First-principles data

We ran PBE+D3 on a sheet of MgSbSe3 (space group R-3) (2 layers) and found that its CBM depth below vacuum is 5.00 eV.
When a free-standing 2D crystal of W₂MoS₄Se₂ is calculated with LAK, the CBM depth below vacuum is 3.98 eV.